{"formula": "Ba₃Ga₄Si₂", "sg": "C2/m, no. 12", "case": "Cu-for-Si substitution, substituted fraction x = 1/6", "xc": "r²SCAN", "density of states within about 0.4 eV of the Fermi level [states/eV per atom]": 0.483}